{"formula": "Y8CGe3Te4", "sg": "R-3m", "case": "antimony at the germanium position, sublattice concentration 1/6", "xc": "PBEsol", "energy of substitution [eV]": -0.5}
{"formula": "n = 2 Ruddlesden–Popper Ti2Sr3O7", "case": "arsenic at the oxygen position (site 2 of 3), sublattice concentration 1/14", "xc": "MACE-MPA-0 (machine-learned potential)", "energy of substitution [eV]": 5.6}
{"formula": "Ru2ZrBa3O9", "sg": "P6_3/mmc", "case": "chlorine at the oxygen position (next to 2 Ru), sublattice concentration 1/18", "xc": "HSE06", "remark": "doubtful: the cells may differ in a second way, such as a distortion that only some of them made, so their differences needn't come from the stated change", "energy of substitution [eV]": 1.0}
{"formula": "InAu12Pd3", "sg": "P4/mmm", "case": "zinc at the palladium position (site 1 of 2), sublattice concentration 1/6", "xc": "r2SCAN", "energy of substitution [eV]": -0.1}
{"formula": "TaTi2Sb", "sg": "P4_2/mmc", "case": "hafnium at the tantalum position, sublattice concentration 1/8", "xc": "r2SCAN", "energy of substitution [eV]": -0.1}
{"formula": "Ga7P4As2Sb", "sg": "R3m", "case": "magnesium at the gallium position (site 3 of 7), sublattice concentration 1/21", "xc": "PET-OMAD-S (machine-learned potential)", "energy of substitution [eV]": 0.2}
{"formula": "silver(I) carbonate", "sg": "P2_1/m", "case": "silicon at the carbon position, sublattice concentration 1/6", "xc": "LDA", "remark": "doubtful: it includes the strain energy of another functional's geometry", "energy of substitution [eV]": -3.1}
{"formula": "α-Cr2Ti", "case": "copper at the chromium position, sublattice concentration 1/16", "xc": "HSE06", "energy of substitution [eV]": 0.4}